At the HSE06-D3(BJ)//r²SCAN+rVV10 level, the reaction Al(NH2)3* → Al(NH2)3(g) at the added Al atom (originally bonded to 5 F) on α-AlF3(01-12) with one added AlF3 unit (1.92 nm² cell) (remark: not checked against measurements) shows a desorption energy of the etch product of 4.95 eV.

According to rev-vdW-DF2, the dissociation of adsorbed Ir(CH2CHCH2)(CO)3 into adsorbed Ir(CH2CHCH)(CO)3 and H on CH2CHCH2-precovered Ir(211) (2.2 CH2CHCH2 per nm²) (1.82 nm² surface supercell) (remark: this method missed its lab check on clean surfaces' barriers; it may split as it lands) has an activation barrier from the adsorbed reactant of 0.57 eV.

According to r²SCAN with semicore states, a Zn atom (bonded to 4 O at 1.93 to 2.01 Å) in amorphous In-Zn-O with In:Zn = 1:5 (undefected host, quenched structure no. 5) (remark: such values missed their lab check; a learned potential made the glass) has a quadrupole coupling C_Q of ⁶⁷Zn of -15.1 MHz.

At the DFT-PBEsol level, the band of the symmetric C-H stretch of CH3 bonded to N (4 modes per cell) at the reacting site after the step O-SiMe3* + SiH(NMe2)3 → O-SiH(NMe2)2* + SiMe3(NMe2) (earlier: SiMe3(NMe2) binds at O-H and loses NMe2 as HNMe2) on α-cristobalite SiO2(101) slab bearing 4.9 single silanols (≡Si-OH) per square nanometer of surface (1.6 nm² supercell) (remark: the product may have lower forms) shows a mean length of the stretching bonds of 1.108 Å.

At the r²SCAN ΔSCF on r²SCAN+rVV10 geometries level, a Cu atom (in C5H12CuSi; bonded to 2 C, and to 2 O of the surface) of the adsorbed product of the step O-H* + Cu(hfac)(vtms) → O-Cu(vtms)* + Hhfac (vtms = vinyltrimethylsilane) on hydroxyl-covered monoclinic HfO2(-111) with OH densities of 2.3 nm⁻² (terminal) and 2.3 nm⁻² (bridging) (at a coverage of 0.76/nm²) (remark: its lab check passed, but had no case like this; its calibration, in a metal, may not carry over; the product may have lower forms; less sure for a transition metal in a compound) shows a core-level Cu 2p3/2 binding energy (from the vacuum level of the adsorbate-free surface, calibrated to one measured line) of 938.49 eV.

At the hybrid DFT (HSE06) level, Fe on Ga's site next to Ge on Ga's site in beta-Ga2O3 (C2/m) (charge +1, spin 5/2, on the Ga site with 4 O at a mean 1.84 Å and the Ga site with 6 O at a mean 2.00 Å, about C1 symmetry, nucleus: O with 2 Ga at 1.84 Å and 1 Fe at 1.96 Å, 1.96 Å from the atom with the most spin) shows a principal ¹⁷O hyperfine value (smallest in size) of -12.3 MHz, a principal ¹⁷O hyperfine value (middle in size) of -15.0 MHz, a principal ¹⁷O hyperfine value (largest in size) of -19.6 MHz and a core-polarization part of the isotropic ¹⁷O hyperfine coupling of 2.69 MHz.

At the ωB97M-V//r²SCAN+rVV10 level, the reaction Al* + GaCl3(g) → [1 Ga in Al's place]* + AlCl3(g) at a top Al atom (originally bonded to 3 O) on clean (0001)-oriented α-Al2O3 slab (surface unit cell of 1.37 nm²) (remark: not checked against measurements) shows a reaction energy of the conversion of 1.18 eV.

According to DFT (r2SCAN), cleavage fracture on (0001) planes in AlN (P6_3mc, No. 186) (wz, cut across a 1.90 Å interplanar spacing, Al/N terminations on opposite sides) has a largest atomic magnetic moment (at a rigid opening of 1.9 Å) of 0.30 μB, a largest atomic magnetic moment (at a rigid opening of 2.6 Å) of 0.38 μB and a largest atomic magnetic moment (at a rigid opening of 3.6 Å) of 0.40 μB.